According to HSE, the (1 0 0) CdAs2 surface in I4122 (terminated by half a plane of Cd over As, from the bulk band edges) has an ionization potential (IP) of 4.65 eV.

According to r²SCAN, the (1 0 -1) LaY5S6 surface in C2/m (terminated by LaY5S6 over LaY5S6) has an outward relaxation of surface Y atoms relative to the slab center of -0.20 angstrom and an outward relaxation of surface La atoms relative to the slab center of -0.05 angstrom.